DFT results

Calculations on a Si vacancy with added 4 H near the interface of Si3N4 on Si(001) (1.2 Å into the Si from interface 1) with HSE (remark: one site in one model; one charge is only metastable; this method missed its lab check) yield a trap energy E$_T$ − E$_V$ for the +1/0 transition, referenced to the Si valence band of -0.27 eV. With HISS, we obtain for an H-decorated V_Si near the HfSiO$_4$/Si(001) interface (3.1 Å below the upper HfSiO$_4$/Si(001) interface (interface 1), in the Si) (remark: one site in one model; its depth differs with its charge; the same calculation in HSE06 missed its lab check) a trap energy E$_T$ − E$_V$ for the +1/0 transition, referenced to the Si valence band of 0.37 eV.